First-principles data

1. AlN, aluminum–nitrogen divacancy (Va_{Al}–Va_{N}), charge +3, spin 3/2, about Cs symmetry, nucleus: N with 4 Al at 1.89 Å, 2.88 Å from the atom with the most spin, mean of 2 alike: HSE06 (remark: a state with opposed spins is lower; the ground state is unsure) site-projected net spin of p character (PAW sphere) 0.033 electrons
2. Ni(Me-amd)2 adsorbed on Ni(111), Me-amd: N,N'-dimethylacetamidinate: r²SCAN+rVV10//rev-vdW-DF2 (remark: the same calculation in rev-vdW-DF2 missed its lab check on binding energies) harmonic ΔG_ads at 200 °C, 10 Pa -1.84 eV, harmonic ΔG_ads at 300 °C, 10 Pa -1.43 eV, harmonic ΔG_ads at 400 °C, 10 Pa -1.02 eV